- Be2Hf (P6/mmm): HSE06 DOS within ~0.2 eV of E_F 0.397 states/eV per atom, mean Fermi speed 6.801 10⁵ m/s
- TaW2 (I4/mmm), tungsten-site molybdenum (Mo_W), 1 out of 18: MS1 (remark: doubtful: it includes the strain energy of another functional's geometry) energy of substitution -0.12 eV
- YSc4AlN6 (P3m1): PBEsol theoretical energy separation between the highest filled and lowest empty states 0.000 eV
- HfMoN2 (P-6m2), neutral boron interstitial (B_i), 32-atom cell, chemical potentials of the pure elements: PBEsol E_form 1.43 eV
- Sr2CuNi3Sb4 (P-4m2), neutral vacant nickel site (Va_Ni) (5-fold site), 30-site supercell: r2SCAN DOS within ~0.4 eV of E_F 0.470 states/eV per atom
- LiFeSiO4 (Pc): r2SCAN highest spin magnetic moment among all atomic sites 3.888 Bohr magnetons
- HfRuSb (F-43m), (110) surface, 17.7 Å film: r2SCAN+SOC γ_surf 1.54 J/m²
- ScTiPd2 (P4/mmm), (110) surface, slab thickness = 6.7 Å: r2SCAN γ_surf 1.34 J/m²
- Ti10BC5Si4 (P2/m): PET-MAD-S 1.6 (machine-learned potential) volume 12.6 A^3/atom
- Ti2Mo6Al (C2/m): r2SCAN a-axis lattice constant 13.14 Å, cell length b 4.438 Å, c-axis length 5.200 Å, density ρ 8.230 g cm⁻³, average distance from each atom to its closest neighbor 2.668 Å, conventional-cell β 111.6 °
- Al2B5N7 (Cm), neutral vacant boron site (Va_B) (site 2 of 3), 42-site supercell: PBEsol+SOC net magnetic moment of the simulation cell (spin only) 0.999 Bohr magnetons, highest spin magnetic moment among all atomic sites 0.461 Bohr magnetons, maximum magnitude of the site-projected orbital moment 0.001 Bohr magnetons
- Hf3SiO8 (Immm): SevenNet-l3i5 (machine-learned potential) Voigt–Reuss–Hill shear modulus 97.82 GPa, isotropic Young's modulus in the Voigt–Reuss–Hill (VRH) scheme 254.0 GPa, Poisson's ratio ν_H in the Hill approximation 0.298, speed of sound (longitudinal, polycrystalline) 6.389 km s⁻¹, speed of sound (shear waves, polycrystal) 3.426 km s⁻¹, Debye temperature (elastic) 504.9 K